Calculated properties

## H<sub>3</sub>O⁺-mediated Si–N hydrolysis in the SiN_x cluster model Si(NH<sub>2</sub>)<sub>3</sub>-NHSiH<sub>3</sub> in aqueous acid, with 3 extra explicit water molecules and 1 M etchant, via an associative route
LC-ωPBE-D3(BJ)/SMD//B3LYP-D4 results
remark: this method missed its lab check; in ωB97M-V/SMD it lies below a neighboring minimum, so is no barrier from that side
Gibbs energy of the fifth transition state relative to the separated reactants (H transfer, 25 °C): -65.8 kJ/mol

## HF-induced splitting of GeF<sub>3</sub>-OGe(OH)<sub>3</sub> (GeO<sub>2</sub> model cluster) at its Ge–O bond under aqueous conditions, with 3 extra explicit water molecules and 1 M etchant, via an associative route
ωB97M-V/SMD//B3LYP-D4 results
remark: this method missed its lab check
Gibbs energy of the fifth transition state relative to the separated reactants (Ge-O breaks, 25 °C): -20.4 kJ/mol
Gibbs energy of the product complex relative to the separated reactants (25 °C): -57.7 kJ/mol

## the aqueous cleavage of the Si-N bond of Si(OH)-NH at a corner of the cage Si4(NH)6, whose other corners bear H (a cluster model of silicon nitride) by water (helped by H3PO4), 3 further explicit waters, etchant at 1 mol/L, associative path
LC-ωPBE-D3(BJ)/SMD//B3LYP-D4 results
remark: this method missed its lab check; the vibrations don't confirm a saddle
Gibbs energy of the fifth transition state relative to the separated reactants (Si-O breaks, 25 °C): -8.7 kJ/mol

## attack by water, facilitated by aqueous H<sub>2</sub>PO<sub>4</sub>⁻, that cleaves the Si–N linkage of a SiF<sub>3</sub>-N(SiH<sub>3</sub>)<sub>2</sub> cluster representing silicon nitride, with 3 extra explicit water molecules and 1 M etchant, via an associative route
ωB97M-V/SMD//B3LYP-D4 results
remark: this method missed its lab check; in ωB97M-V/SMD it lies below a neighboring minimum, so is no barrier from that side
Gibbs energy of the fifth transition state relative to the separated reactants (Si-N breaks and H transfer, 25 °C): 5.2 kJ/mol

## aqueous-phase Si–N bond breaking by HF in silicon nitride modeled by the Si(NH<sub>2</sub>)<sub>2</sub>F-NHSiH<sub>3</sub> cluster, with 4 extra explicit water molecules and 1 M etchant, via an associative route
LC-ωPBE-D3(BJ)/SMD//B3LYP-D4 results
remark: this method missed its lab check; a structure keeps a stray imaginary mode; the vibrations don't confirm a saddle
Gibbs energy of the fifth transition state relative to the separated reactants (H transfer, 25 °C): -29.7 kJ/mol

## aqueous cleavage of the Si-N bond of SiF3-NHSiH3 (a cluster model of silicon nitride) by NH2OH (by its O), with 3 extra explicit water molecules and 1 M etchant, via an associative route
ωB97M-V/SMD//B3LYP-D4 results
remark: this method missed its lab check; in ωB97M-V/SMD it lies below a neighboring minimum, so is no barrier from that side
Gibbs energy of the fifth transition state relative to the separated reactants (H transfer, 25 °C): -18.6 kJ/mol

## HF-induced splitting of Ge(OH)F<sub>2</sub>-OGe(OH)<sub>3</sub> (GeO<sub>2</sub> model cluster) at its Ge–O bond under aqueous conditions, with 3 extra explicit water molecules and 1 M etchant, via an associative route
r²SCAN-D4/SMD//B3LYP-D4 results
remark: this method missed its lab check
Gibbs energy of the fifth transition state relative to the separated reactants (Ge-O breaks, 25 °C): 1.0 kJ/mol
Gibbs energy of the product complex relative to the separated reactants (25 °C): -24.6 kJ/mol

## Si–O bond cleavage in SiF<sub>3</sub>-OSiH<sub>3</sub> (SiO<sub>2</sub> cluster model) by HO<sub>2</sub>⁻ in aqueous solution with the anion's O–O bond left intact, with 3 extra explicit water molecules and 1 M etchant, via an associative route
r²SCAN-D4/SMD//B3LYP-D4 results
remark: this method missed its lab check; in ωB97M-V/SMD it lies below a neighboring minimum, so is no barrier from that side
Gibbs energy of the fifth transition state relative to the separated reactants (Si-O breaks, 25 °C): -26.9 kJ/mol

## HF attack in water that cleaves the Si–O bond of SiF<sub>3</sub>-OAs(OH)<sub>2</sub> (a molecular model of arsenic-doped oxide), with 3 extra explicit water molecules and 1 M etchant, via an associative route
ωB97M-V/C-PCM//B3LYP-D4 results
remark: this method missed its lab check
Gibbs energy of the fifth transition state relative to the separated reactants (Si-O breaks, 25 °C): 23.3 kJ/mol
Gibbs energy of the product complex relative to the separated reactants (25 °C): -4.9 kJ/mol